tetragonal Tc<sub>3</sub>P (space group #121) was studied in r²SCAN, where its theoretical band gap E<sub>g</sub> equals 0.00 eV.

Within r²SCAN, tetragonal Mg<sub>2</sub>Ir<sub>3</sub>PtGe<sub>4</sub> (space group #115) is found to have an optical dielectric constant (real part, 633 nm) of -0.25 and an imaginary part of the dielectric function at 633 nm of 20.

Within r2SCAN+rVV10, monoclinic C<sub>14</sub>H<sub>8</sub>S<sub>4</sub> (space group #9) is found to have an elastic constant C<sub>46</sub> of -0.2 GPa.

monoclinic MgAg<sub>4</sub>Zn<sub>2</sub>Ga<sub>2</sub> (space group #12) was studied in r²SCAN, where its unscreened Drude plasma energy equals 6.56 eV, its minimum unscreened plasma energy over polarizations equals 5.90 eV, its lowest plasmon energy ħω_pl equals 10.40 eV, its localized surface plasmon resonance quality factor −ε<sub>1</sub>/ε<sub>2</sub> at 633 nm equals 0.87, its α<sub>s</sub> (opaque sample) equals 22 % and its T<sub>vis</sub> of a 10 nm film equals 15 %.